Computed values

[rev-vdW-DF2//r2SCAN+rVV10] CoCp2 adsorbed on Ge(100)-(2×1), with one Cl on each dimer atom, adsorbed without dissociation, 0.78/nm² (remark: not checked against measurements; the gap nearly closes, so it's sensitive to the cell and method): ΔE_ads (negative means binding) = -1.25 eV